Calculated properties

Crystal  Space group  Case  Method  d_min(Cr–Sb), q = 0 [Å]  Magnitude of the Cr displacement from its lattice site for defect charge 0 [Å]  d_min(Cr–Sb), q = -1 [Å]  Magnitude of the Cr displacement from its lattice site for defect charge -1 [Å]  d_min(Cr–Sb), q = -2 [Å]  Magnitude of the Cr displacement from its lattice site for defect charge -2 [Å]
GaAlSb2  P-4m2  Cr on Ga's site, an ordered alloy  hybrid DFT (HSE06)  2.66  0.10  2.68  0.03  2.68  0.02